Calculated properties

* monoclinic HfO2, defect pair of substitutional carbon on the oxygen site and substitutional yttrium on the hafnium site, charge +2, spin 1/2, on the O site with 3 Hf at a mean 2.08 Å, about C1 symmetry, nucleus: O with 1 C at 1.41 Å and 3 Hf at 2.22 to 2.52 Å, 1.41 Å from the atom with the most spin: HSE06 hybrid DFT ¹⁷O isotropic hyperfine coupling constant -9.43 MHz, ¹⁷O anisotropic HFCC A_aniso (A∥ = A_iso + 2A_aniso) -14.3 MHz, ¹⁷O nuclear quadrupole coupling e²Qq/h -7.72 MHz, EFG asymmetry parameter η 0.55, spin density integrated over the atom's Voronoi cell 0.087 electrons, net s-electron spin within the atom's projector augmented-wave sphere 0.001 electrons
* alpha-Al2O3 in R-3c, Mg on Al's site next to Mg on Al's site, charge +1, spin 3/2, about C1 symmetry, nucleus: O with 4 Al at 1.87 to 2.14 Å, 2.46 Å from the atom with the most spin: r2SCAN on HSE06 geometries (remark: the ground state is unsure; in a test radical the isotropic part was over 25% off the all-electron value) ¹⁷O isotropic hyperfine coupling constant -11.5 MHz, ¹⁷O anisotropic HFCC A_aniso (A∥ = A_iso + 2A_aniso) -10.8 MHz
* monoclinic ZrO2 in P21/c, No. 14, defect pair of substitutional carbon on the oxygen site and substitutional strontium on the zirconium site, charge -1, spin 1/2, on the O site with 3 Zr at a mean 2.09 Å, about C1 symmetry, nucleus: O with 3 Zr at 2.07 to 2.10 Å, 2.76 Å from the atom with the most spin: PBEsol on HSE06 geometries ¹⁷O isotropic hyperfine coupling constant -12.6 MHz, ¹⁷O anisotropic HFCC A_aniso (A∥ = A_iso + 2A_aniso) -4.91 MHz, spin density integrated over the atom's Voronoi cell 0.035 electrons
* ordered Hf0.5Zr0.5O2 in Pc, No. 7, substitutional chromium on the hafnium site, polar orthorhombic phase, Hf and Zr in alternate (001) planes, charge -2, spin 2, about C1 symmetry, nucleus: O with 2 Zr at 1.95 to 2.05 Å and 1 Cr at 2.28 Å, 2.28 Å from the atom with the most spin: PBEsol on HSE06 geometries ¹⁷O isotropic hyperfine coupling constant -11.0 MHz, ¹⁷O anisotropic HFCC A_aniso (A∥ = A_iso + 2A_aniso) -1.08 MHz, ¹⁷O nuclear quadrupole coupling e²Qq/h 0.92 MHz, spin density integrated over the atom's Voronoi cell 0.057 electrons